| Crystal | Case | Theory | Remark | Mean Z*_aa(Mg) [e] | Average Born effective charge of Mg along the b axis [e] | avg. Mg Born effective charge (BEC, cc component) [e] | Mean Z*_aa(Be) [e] | Average Born effective charge of Be along the b axis [e] | avg. Be Born effective charge (BEC, cc component) [e] |
|---|---|---|---|---|---|---|---|---|---|
| rs-MgO (16-f.u. supercell, 1 Mg replaced with Be) | (001) film, +2% biaxial epitaxial strain, Cm phase, a_pc ≤ b_pc | PBEsol on r²SCAN+rVV10 geometries | not checked against measurements | 1.98 | 1.98 | 1.95 | 1.97 | 1.97 | 2.06 |